Calculated properties

Cr2As (P4/nmm), -1% biaxial strain in the (001) plane by DFT-PBEsol (remark: doubtful) => density of states within about 0.4 eV of the Fermi level 0.831 states/eV per atom, largest spin moment on one atom 1.513 μB; vs lab value: unstrained Cr2As (Cu2Sb type, P4/nmm): ordered moment = 1.34 μB (for Cr, site M(II))
wurtzite ZnSe (P63mc), +3% biaxial strain in the (0001) plane by DFT-PBE => lowest optical phonon at the zone centre (negative if imaginary) 53.27 cm⁻¹
NiAs-type nickel bismuthide, +1.6% biaxial strain in the (11-20) plane by DFT-PBEsol => calculated band gap 0.00 eV; vs lab value: unstrained NiBi (B8_1, P63/mmc): band gap = 0 eV (a metal, no gap)
TiVO4 (Cmmm) by DFT-PBE => formation energy -2.67 eV/atom
orthorhombic zirconium orthosilicate (ZrSiO$_4$) (Cmmm) by hybrid DFT (HSE06) => calculated band gap 3.09 eV; vs lab value: ZrSiO4 (phase not stated): band gap = 6.5 eV (approximate)
tetragonal F4 Na1 Ni1 Tl1 (I4mm) by PBE+U => hole mass (harmonic mean over directions) 1.143 m_e, largest spin moment on one atom 1.879 μB
trigonal platinum(IV) sulfide (PtS$_2$) (P$\bar{3}$m1), +1% biaxial strain in the (0001) plane by DFT (LDA) => energy relative to the unstrained cell 2.833 meV/atom, mean in-plane stress, positive in tension 2.735 GPa
trigonal I1 P1 Zn2 (P3m1) by PET-OMAD-S (machine-learned potential) => formation energy -0.31 eV/atom